| formula | space group | case | functional | result |
|---|---|---|---|---|
| TaO2I | Cmcm, orthorhombic | 2D form, 2-layer-thick film | TASK | valence band maximum below the vacuum level 5.84 eV |
| NbVSb4 | Cm | (010) surface, 3.6 Å film | DFT (r2SCAN) | vacuum work function 4.71 eV |
| Pb2CdSe2Te | P-3m1 | (11-20) surface, 8.6 Å film | LAK | electron affinity χ 3.50 eV |
| HfSn3S5Se3 | Pm | neutral Se vacancy (next to 1 Hf and 2 Sn), 36-atom cell, from the pure elements | r2SCAN+D3(BJ) | energy of formation 2.14 eV |